Simulation summary

Compound	Space group	Theory	Average imaginary part of the interband relative permittivity (800–2500 nm)
CoPd$_{5}$P (cobalt palladium phosphide)	P4/mmm	r2SCAN meta-GGA	35